First-principles data

[r2SCAN with HSE06 band edges] ordered ZnSe₀.₂S₀.₈ (space group I-4m2), Se antisite on the Zn site, site 4e at 0 0 0.2: transition level above valence band (-1/-2) = 2.28 eV, transition level below conduction band (-1/-2) = 0.77 eV
[r2SCAN+rVV10 with HSE06 band edges] Pd(IO₃)₂ (space group Pbca), Li interstitial (remark: further charges may be stable): transition level above valence band (+1/0) = 2.11 eV, transition level below conduction band (+1/0) = 0.74 eV
[r2SCAN+rVV10 with HSE06 band edges] In₂AlSb₃ (space group I-4m2), Al monovacancy (remark: further charges may be stable): transition level above valence band (+1/-2) = 0.31 eV, transition level below conduction band (+1/-2) = 0.63 eV, transition level above valence band (-2/-3) = 0.58 eV, transition level below conduction band (-2/-3) = 0.36 eV
[hybrid DFT (HSE06)] Ga₄SnS₇ (space group Pc), Sn monovacancy (remark: further charges may be stable): transition level above valence band (+2/0) = 0.67 eV, transition level below conduction band (+2/0) = 2.57 eV, transition level above valence band (0/-2) = 0.97 eV, transition level below conduction band (0/-2) = 2.27 eV
[DD-RSH-CAM] ordered Hf₀.₅Zr₀.₅O₂ (space group P2₁), Y replacing Hf (remark: further charges may be stable): transition level above valence band (+1/-1) = 1.50 eV, transition level below conduction band (+1/-1) = 5.24 eV
[hybrid DFT (HSE06)] AgGa₃As₂Se₂ (space group P-4m2), O replacing As: transition level above valence band (+1/0) = 0.84 eV, transition level below conduction band (+1/0) = 0.11 eV
[r2SCAN with HSE06 band edges] tetragonal PbTeO₃, Sb replacing Te: transition level above valence band (+3/+1) = 0.54 eV, transition level below conduction band (+3/+1) = 3.29 eV, transition level above valence band (+1/-1) = 1.50 eV, transition level below conduction band (+1/-1) = 2.32 eV
[hybrid DFT (HSE06)] KCa₄(BO₃)₃ (space group Ama2), Ba replacing K (remark: further charges may be stable): transition level above valence band (+1/-1) = 5.65 eV, transition level below conduction band (+1/-1) = 0.83 eV, transition level above valence band (-1/-3) = 6.48 eV, transition level below conduction band (-1/-3) = 0.01 eV
[r2SCAN with HSE06 band edges] In2O3 (space group Pbcn), Cl on O's site, site 8d at 0.15 0.39 0.4: transition level above valence band (+1/0) = 2.46 eV, transition level below conduction band (+1/0) = 0.01 eV
[r2SCAN with HSE06 band edges] triclinic CaGe₂O₅, Li replacing Ca (remark: further charges may be stable): transition level above valence band (0/-1) = 1.41 eV, transition level below conduction band (0/-1) = 3.21 eV
[r2SCAN+rVV10 with HSE06 band edges] anorpiment (As₂S₃), As monovacancy, site 2i at 0.06 0.14 0.33: transition level above valence band (+1/0) = 0.85 eV, transition level below conduction band (+1/0) = 1.79 eV, transition level above valence band (0/-1) = 0.95 eV, transition level below conduction band (0/-1) = 1.69 eV, transition level above valence band (-1/-3) = 2.22 eV, transition level below conduction band (-1/-3) = 0.42 eV
[hybrid DFT (HSE06)] cubic Sc₂O₃, Si replacing Sc neighboring a Sc monovacancy: transition level above valence band (-2/-4) = 5.64 eV, transition level below conduction band (-2/-4) = 0.06 eV